Q: What does r²SCAN give for Au6CuSn12 in R-3, no. 148?
A: The formation enthalpy is 0.0 eV per atom.

Q: What does r²SCAN give for the (10-11) facet of BaMg2P2O8 in P-3, no. 147 (12.0-Å-thick slab)?
A: The surface formation energy is 0.5 J/m^2.